## Cu₂O(100) at a bridging OH coverage of 5.6 nm⁻² (a proxy for the native oxide on Cu) versus amorphous SiO₂ at a surface OH coverage of 4.1 nm⁻², initial uptake of HfCl4 after the inhibitor (dimethylamino)trimethylsilane (100 Pa; a layer with a one-molecule gap in each cell wherever it stays), precursor at 10 Pa
transition-state theory on rev-vdW-DF2//r2SCAN+rVV10 (no better than guessing on published processes) results
remark: this method missed its lab check on sticking probabilities; first steps on ideal surfaces, not a film's selectivity; one patch of a glass that a learned potential made; the slab has a lower form; this approach missed its lab check on selectivity; uptake on SiO2 may be too high
log10 of the uptake rate on oxidised Cu over that on SiO₂ at 150 °C: 2.9